crystal & system & functional & remark & result \\
\hline
single substitutional I impurity in the surface plane of Pt(111) & off-site relaxation of I & r2SCAN+rVV10 on rescaled rev-vdW-DF2 geometries & the same calculation in rev-vdW-DF2 missed its lab check on pure metals & I_Pt defect formation energy with chemical potentials fixed by gas-phase HI minus ½ H2 for I and the elemental solid for Pt -1.04 eV; segregation energy ΔE_seg referenced to a like site 4.6 Å beneath the surface (negative values favour this site) -3.42 eV \\
β-Si3N4(0001) with 6.0 OH/nm² and 6.0 NH/nm² & tricarbonyl(2,3-dimethylbutadiene)ruthenium adsorbed, slab cell with a surface area of 1.50 nm² & HSE06-D3(BJ)//r2SCAN+rVV10 & not checked against measurements; the slab has a lower form & adsorption energy for molecular (undissociated) adsorption, negative if favorable -0.68 eV \\